First-principles data

Calculations on FrAmBr6 in R-3m with r2SCAN+rVV10 yield a conduction-band effective mass of 2.00 m_e.
Calculations on Sr3Al2P4 in Pnnm with r2SCAN+rVV10 yield a conduction-band effective mass of 0.35 m_e.
With r2SCAN+rVV10, we obtain for Na₃BiNp₂Se₆ in C2/m a conduction-band effective mass of 1.50 m_e.
With r²SCAN, we obtain for Ca2LaAgF8 in I4/mmm a conduction-band effective mass of 0.64 m_e.
With r²SCAN, we obtain for Tl₃(SO₄)F in P4̄3m a conduction-band effective mass of 0.33 m_e.
Calculations on Zn₄(C₂O₄)(PO₄)₂·2H₂O in P2₁/c with r2SCAN+rVV10 yield a conduction-band effective mass of 9.40 m_e.
Calculations on AsPO4 in Pnma with r2SCAN+rVV10 yield a conduction-band effective mass of 1.30 m_e.
Calculations on CsPuRuO₆ in P1̄ with r²SCAN yield a conduction-band effective mass of 1.50 m_e.
With r2SCAN+rVV10, we obtain for K₄InI₅ in I4/mmm a conduction-band effective mass of 0.36 m_e.
With r²SCAN, we obtain for Bi₁₆O₂₅ in I4̄2m a conduction-band effective mass of 9.00 m_e.
Calculations on K₂LiLuSb₂ in Ibam with r2SCAN+rVV10 yield a conduction-band effective mass of 1.20 m_e.
Calculations on HgIn2ZrBr6 in R3 with r2SCAN+rVV10 yield a conduction-band effective mass of 5.20 m_e.
With r2SCAN+U, we obtain for SrCrF₆ in Fm3̄m a conduction-band effective mass of 14.00 m_e.
With r²SCAN, we obtain for CaEu(OH)₂Cl₂ in P3m1 a conduction-band effective mass of 0.43 m_e.
With r²SCAN, we obtain for thiogallate-type CdAl₂S₄ a conduction-band effective mass of 0.30 m_e.
Calculations on Cs₆SnCl₈ in R3̄ with r2SCAN+rVV10 yield a conduction-band effective mass of 3.10 m_e.
With r²SCAN, we obtain for BaAlGeH in P3m1 a conduction-band effective mass of 0.37 m_e.
With r2SCAN+rVV10, we obtain for SrV₂F₁₂ in P4̄m2 a conduction-band effective mass of 6.90 m_e.
Calculations on Y₂GeCl₂ in R3̄m with r2SCAN+rVV10 yield a conduction-band effective mass of 0.36 m_e.
With r²SCAN, we obtain for Nd₄GaSbS₉ in Aea2 a conduction-band effective mass of 1.90 m_e.
With r²SCAN, we obtain for CuMg₂AlSe₄ in I4̄2m a conduction-band effective mass of 0.19 m_e.
With r²SCAN, we obtain for Mg₃N₂ in R3̄c a conduction-band effective mass of 0.21 m_e.
With r2SCAN+U, we obtain for CaCrF₅ in C2/c a conduction-band effective mass of 2.20 m_e.
Calculations on Be(NH3)2Cl2 in P21/c with r2SCAN+rVV10 yield a conduction-band effective mass of 0.47 m_e.
Calculations on Mg₂CdZn₂Se₅ in Imm2 with r2SCAN+rVV10 yield a conduction-band effective mass of 0.17 m_e.
Calculations on half-Heusler HfCoSb with r²SCAN yield a conduction-band effective mass of 1.30 m_e.
With r2SCAN+U, we obtain for KCoSnO₄ in P2/m a conduction-band effective mass of 1.70 m_e.
With r²SCAN, we obtain for TlTaO₄ in P2/c a conduction-band effective mass of 0.77 m_e.
Calculations on CuCoF₄ in I4/mcm with r2SCAN+U yield a conduction-band effective mass of 5.40 m_e.
With r2SCAN+rVV10, we obtain for FrYbCl₃ in Pm3̄m a conduction-band effective mass of 0.35 m_e.
With r²SCAN, we obtain for PbCuScSe₂S in Cmcm a conduction-band effective mass of 0.84 m_e.
Calculations on MgTe in R-3m with r2SCAN+rVV10 yield a conduction-band effective mass of 0.39 m_e.